Pb-substituted Pbca ZrO₂ (antipolar orthorhombic), Pb/(all cations) = 9.38%, compensating O vacancy site fraction = 4.69%, stress-free, one quasi-random Zr29Pb3O61 cell by PBEsol (remark: not checked against measurements) → energy relative to the polar orthorhombic Pca2_1 phase -6.7 meV per formula unit
Ge-substituted tetragonal ZrO₂ (P42/nmc) with a dopant cation fraction of 12.5% and dopant clustering on neighboring sites, stress-free, Zr28Ge4O64 cell by PBEsol (remark: not checked against measurements) → ε_∞ (mean) 5.46
antipolar orthorhombic (Pbca) Hf0.5Zr0.5O2 with Co on 3.12% of the cation sites and compensating vacancies on 1.56% of the O sites, stress-free, one quasi-random Zr16Hf15CoO63 cell by r2SCAN (remark: not checked against measurements) → shortest axis of the pseudocubic unit cell 5.024 Å, intermediate pseudocubic lattice parameter 5.091 Å, longest cell edge in the pseudocubic setting 5.243 Å
polar orthorhombic (Pca21) Hf0.5Zr0.5O2 with La on 6.25% of the cation sites and F on 3.12% of the anion sites, stress-free, one quasi-random Hf15Zr15La2O62F2 cell, uniform polarization reversal with the polar and spacer layers swapping roles by r2SCAN (remark: not checked against measurements; another path to the same state is lower) → polarization reversal barrier 61.3 meV per formula unit
wurtzite AlN with Zn on 16.7% of the cation sites and Ti on 16.7% of the cation sites, (0001) film at +3% biaxial strain, one quasi-random Al32Zn8Ti8N48 cell, single domain by r2SCAN (remark: the same calculation in r2SCAN+rVV10 missed its lab check) → d33,eff of a clamped film along the film normal 11.68 pm/V
gas-phase conversion of SiH₂Cl₂ to SiH₂ClOOH via protonolysis by H₂O₂ with release of HCl by r2SCAN-D4//ωB97X-D3(BJ) (remark: the same calculation in ωB97M-V missed its lab check on activation energies; part of the path wasn't followed, so the barrier may be higher) → Δ‡H at 298 K (singlet PES, referenced to separated reactants) 49.6 kJ/mol
graphite(0001) slab, one impact of a neutral 56 eV Ar atom, incident along the normal, aimed at a point 0.1 Å from the highest C atom, on a line that passes 0.10 Å from C at the top and 1.36 Å from C at the top, slab at 0 K by r2SCAN molecular dynamics (remark: not checked against measurements; one trajectory, not a mean) → θ_f (scattered Ar, from normal) 6 degrees, Ar scattering angle on reflection (0 = undeflected) 174 degrees
gaseous Bi(vinyl)2, name: divinylbismuth by binary-encounter-Bethe (BEB) theory on Hartree-Fock orbitals with an ωB97M-V threshold (remark: not checked against measurements) → peak total electron-impact ionisation cross-section 14.7 Å², electron energy at which the ionization cross section peaks 64 eV
gaseous Bi(NH2)2, name: diamidobismuth by binary-encounter-Bethe (BEB) theory on Hartree-Fock orbitals with an ωB97M-V threshold (remark: not checked against measurements) → Maxwellian electron-impact ionization rate coefficient at T_e = 2 eV 8.8e-16 m³/s, Maxwellian electron-impact ionization rate coefficient at T_e = 3 eV 4.5e-15 m³/s, Maxwellian electron-impact ionization rate coefficient at T_e = 5 eV 2.1e-14 m³/s, Maxwellian electron-impact ionization rate coefficient at T_e = 10 eV 8.5e-14 m³/s
elementary step CH₂NHC* → CH₂NC* + H* on the Ni-terminated (100) surface of δ-Ni₂Si (axes b < a < c) by harmonic transition-state theory on optB88-vdW//rev-vdW-DF2 (remark: the same calculation in rev-vdW-DF2 missed its lab check on barriers) → log10 of the forward rate coefficient in s⁻¹ at 200 °C 6.0, log10 of the forward rate coefficient in s⁻¹ at 300 °C 7.4, log10 of the forward rate coefficient in s⁻¹ at 400 °C 8.3, lg(k_rev/s⁻¹) at 300 °C, site-normalised, unit coverages 1.5
TaCl₄ adsorbed on the (101̄2) facet of TaSi₂ with Si as the terminating layer by rev-vdW-DF2 (remark: some starts fell apart, so it may be short-lived) → shortest Ta-Si distance (adsorbate Ta, surface Si) 2.52 Å, shortest Ta(adsorbate)–Ta(surface) bond length 3.04 Å, shortest Cl-Si distance (adsorbate Cl, surface Si) 2.23 Å, shortest Cl-Ta distance (adsorbate Cl, surface Ta) 2.62 Å, longest intra-adsorbate Ta-Cl bond length 2.82 Å
amorphous SiO₂ surface with an OH density of 4.1 nm⁻², reaction O-H* + HfCp(NMe2)3 → O-Hf(C5H5)(NMe2)2* + HNMe2 (HfCp(NMe2)3 = (cyclopentadienyl)tris(dimethylamido)hafnium) at a full inhibitor layer of benzotriazole (bound by benzotriazole + OH* → C6H4N3* + H2O; 2.1 per nm²), 1.45 nm² cell by optB88-vdW//r2SCAN+rVV10 (remark: not checked against measurements; from a constrained structure, not a true saddle; one patch of a glass that a learned potential made; the slab has a lower form; the top may be a constrained point on the way into the layer) → TS energy relative to separated reactants -0.92 eV, TS energy on the inhibited surface relative to that on the uninhibited surface, each at its best site 0.98 eV
single K adatom on a free-standing pristine GaSe monolayer, where it lands by r2SCAN+rVV10 → Bader partial charge of potassium 0.87 e, shortest potassium–selenium distance 3.25 Å
wurtzite GaN with Zn on 16.7% of the cation sites and Ge on 16.7% of the cation sites, stress-free, one quasi-random Ga32Zn8Ge8N48 cell by HSE06 (remark: not checked against measurements) → unit-cell parameter a 3.190 Å, c-axis length 5.187 Å
the gas-phase reaction MgCp2(NHMe2) → MgCp2 + HNMe2 by a collision-limit estimate on ωB97M-V//PBE0-D3(BJ) (remark: not checked against measurements) → log10 of an upper bound on the high-pressure rate constant in s⁻¹ at 200 °C 12.3
isolated neutral Be–Si atom pair, lowest electronic state found, classical scattering by the repulsive part of the potential, by centre-of-mass energy by scalar-relativistic ωB97M-V (remark: not checked against measurements) → elastic momentum-transfer cross section Q_m at 100 eV 1.58 Å², elastic momentum-transfer cross section Q_m at 300 eV 0.757 Å², elastic momentum-transfer cross section Q_m at 1000 eV 0.285 Å², elastic momentum-transfer cross section Q_m at 3000 eV 0.0900 Å²
Si0.5Ge0.5(100)-(2×1), with one H on each dimer atom, O atom (in C5H3F6O2; bonded to C, and to Si of the surface; accepting an H bond from O) of reacted hexafluoroacetylacetone (enol) (turned into C5H3F6O2 (with H from the slab, on Si)), coverage 0.82 per nm² by PBEsol ΔSCF on r2SCAN+rVV10 geometries (remark: its lab check passed, but had no case like this; one random arrangement of the alloy; other products may be lower) → O 1s binding energy (referenced to the vacuum level of the adsorbate-free surface, calibrated to one measured line) 537.05 eV
(0001)-oriented wurtzite-type Ga₀.₆₇Sc₀.₃₃N between N-terminated WN(0001) electrodes at zero bias, 8 cation planes thick, ordered alloy with zigzag chains of the rarer cation, NiAs-type WN strained to fit the film, abrupt single-domain model by r2SCAN+rVV10 (remark: this method missed its lab check; an electrode reconstructed; includes any change in the interface's bonding) → change in electron barrier height on polarisation reversal (pointing away from the electrode minus towards it) 0.47 eV, thick-film-scaled ΔΦ_B for electrons (P away from electrode − P toward electrode) 0.49 eV, λ_eff of the electrode/film interface 0.019 Å
B-substituted m-phase ZrO₂ (P21/c) with a B cation fraction of 6.25% and a compensating O-vacancy fraction of 1.56%, stress-free, one quasi-random Zr30B2O63 cell by r2SCAN+rVV10 → average clamped static dielectric constant 18.5, smallest principal static relative permittivity, strain-clamped 16.1, intermediate principal static dielectric constant at constant strain 19.2, largest principal static dielectric constant at fixed strain 20.3
V_O containing one H in amorphous In_3Ga_1Zn_2O_x, charge +1, with H bonded to Zn at 1.71 Å, In at 2.07 Å, and 2.64 Å from the nearest O by r2SCAN (remark: a learned potential made the glass; this method's wavenumbers just missed their lab check) → maximum harmonic vibrational wavenumber of H 1286 cm-1, Bader net charge on hydrogen -0.48 e
wurtzite GaN with 25% Sr and 25% Ge on the cation sublattice, stress-free, one quasi-random Ga24Sr12Ge12N48 cell by r2SCAN+rVV10 → effective coordination number of gallium 3.7, average bond distance of Ga to its bonded neighbors 1.958 Å, effective coordination number of strontium 4.2, average bond distance of Sr to its bonded neighbors 2.449 Å, effective coordination number of germanium 3.7, average bond distance of Ge to its bonded neighbors 1.881 Å
gas-phase abstraction Ru(EtCp)2 + CH3 → Ru(cyclo[C(CHCH3)CHCHCHCH])(EtCp) + CH4 by transition-state theory with Eckart tunneling on ωB97M-V//ωB97X-D3(BJ) (remark: not checked against measurements) → log10 of the bimolecular rate constant in cm³/(molecule·s) at 100 °C (high-pressure limit) -18.4, log10 of the bimolecular rate constant in cm³/(molecule·s) at 200 °C (high-pressure limit) -17.4, log10 of the bimolecular rate constant in cm³/(molecule·s) at 300 °C (high-pressure limit) -16.6, log10 of the bimolecular rate constant in cm³/(molecule·s) at 400 °C (high-pressure limit) -16.0
AlN, carbon-hydrogen pair (C(N)–Hᵢ), charge +1, spin 1/2, about Cs symmetry, nucleus: Al with 3 N at 1.87 to 1.88 Å and 1 C at 2.00 Å, 2.0 Å from the atom with the most spin by HSE06 (remark: the isotropic part lacks core polarization) → principal ²⁷Al hyperfine coupling of smallest magnitude -20.4 MHz, intermediate-magnitude principal value of the ²⁷Al hyperfine tensor -20.5 MHz, principal ²⁷Al hyperfine coupling of largest magnitude -21.1 MHz
Si-N bond scission by aqueous H₃PO₄ in Si(NH₂)₂(OH)-NH₂ (a model cluster for Si3N4), 3 further explicit waters, etchant at 1 mol/L, an alternative to the lowest path found, associative path by ωB97M-V/SMD//B3LYP-D4 (remark: this method missed its lab check; ωB97M-V's Si-N barriers are far below those from measured etch rates) → activation free energy at 25 °C (largest rise from the reactants or any earlier minimum) 42.3 kJ/mol
a bilayer of α-In2Se3 (fourfold side up) on α-In2Se3 (fourfold side down) sliding from AbBcA BaCcB to AbBcA CbAaC stacking, at -4% biaxial strain, sites lettered from the bottom, anions in capitals by LDA (remark: not checked against measurements; a layer's own planes slip at some shifts, so it may keep its form only by symmetry; a change to the β form may be easier than sliding) → sliding energy barrier 18.63 meV per unit cell, sliding energy barrier per unit area 1.473 meV/Å²
Ba-substituted m-phase Hf₀.₅Zr₀.₅O₂ (P21/c) with a Ba cation fraction of 3.12% and a compensating O-vacancy fraction of 1.56%, stress-free, one quasi-random Zr16Hf15BaO63 cell by HSE06 (remark: not checked against measurements) → shortest axis of the pseudocubic unit cell 5.143 Å, intermediate pseudocubic lattice parameter 5.215 Å, longest cell edge in the pseudocubic setting 5.321 Å
amorphous HfO₂ surface with an OH density of 6.7 nm⁻², dimethylbis(methylcyclopentadienyl)hafnium adsorbed on a full inhibitor layer of acetic acid (bound by AcOH + OH* → C2H3O2* + H2O; 6.7 per nm²), less one molecule per cell,, 1.19 nm² cell by transition-state theory on rev-vdW-DF2//r2SCAN+rVV10 (remark: not checked against measurements; one patch of a glass that a learned potential made; with estimated vibrations) → k_B T² d ln k_des/dT for molecular desorption at 250 °C 0.58 eV, log10[k_des,mol (s⁻¹)] at 150 °C 11.4, log10[k_des,mol (s⁻¹)] at 250 °C 12.8
Al-terminated D513 Ni2Al3(10-10) with a flat, clean surface, primitive surface cell by LAK + Boltzmann transport (remark: the same calculation in r2SCAN missed its lab check on pure metals) → diffusivity of surface scattering, 1 - p (0 if perfectly specular) 0.249, dρ/d(1/t) per surface in the thick-film limit, averaged over transport directions 8.02 μΩ cm nm, (ρ_film − ρ_0)·t/2 for a thick film with two identical surfaces, j ∥ [12̄10] 2.86 μΩ cm nm, (ρ_film − ρ_0)·t/2 for a thick film with two identical surfaces, j ∥ [0001] 13.19 μΩ cm nm, degree of diffuse electron scattering 1 - p without relaxation (0 when purely specular) 0.189, slope of film resistivity versus inverse thickness per surface, thick-film limit, if surface scattering were fully diffuse 32.17 μΩ cm nm
a-InGaZnO₄ (cooling rate 270 K/ps), In atom (neighbours O at 2.10, 2.17, 2.20, 2.23, 2.24 and 2.32 Å; nearest metal Zn at 2.96 Å; 2.81 Å from the defect) at interstitial H (charge +1; as a hydroxyl; nearest metals Zn at 2.4 Å, Zn at 2.5 Å, Ga at 2.6 Å, In at 2.8 Å and Zn at 2.8 Å) by HSE06 ΔSCF on r2SCAN geometries (remark: not checked against measurements; a learned potential made the glass; includes a lasting rearrangement of the glass; without the cell's charged background, about 0.2 eV higher per unit of positive charge) → In 3d core-level shift (CLS) from the mean In binding energy in the pristine film 0.14 eV
NbCp(CO)3 adsorbed on Si-terminated NbSi2(10-12) by rev-vdW-DF2 (remark: the surface itself rearranges) → shortest Nb-Si distance (adsorbate Nb, surface Si) 2.70 Å, shortest Nb(adsorbate)–Nb(surface) bond length 3.30 Å, shortest C-Nb distance (adsorbate C, surface Nb) 2.07 Å, shortest C-Si distance (adsorbate C, surface Si) 2.34 Å, shortest O-Nb distance (adsorbate O, surface Nb) 2.22 Å, longest intra-adsorbate Nb-C bond length 2.75 Å
amorphous multicomponent oxide with In, Ga and Zn cations in a mole ratio of 2:1:1, O atom (bonded to 1 Ga and 3 Zn; 2.33 Å from the defect) at interstitial H (charge -1; as H on metal; nearest metals In at 1.8 Å, Zn at 1.9 Å, Zn at 1.9 Å, Zn at 2.3 Å and Ga at 3.2 Å) by r2SCAN (remark: not checked against measurements; a learned potential made the glass; usually not the lowest form at this charge; without the cell's charged background, about 0.2 eV higher per unit of positive charge; with the core hole its sign may differ) → initial-state chemical shift of the O 1s binding energy from its mean in the defect-free film -0.29 eV, O 1s binding energy shift in the initial-state approximation, relative to the same atom without the defect -0.18 eV
F-doped amorphous In-Zn-O (one F_O, In:Zn = 1:2) by r2SCAN (remark: a learned potential made the glass; not checked against measurements; some sites trap no further electrons; some of its traps are shallow in r2SCAN, and may ionise in a larger cell) → standard deviation of the ε(+1/-1) transition level across defect sites 0.38 eV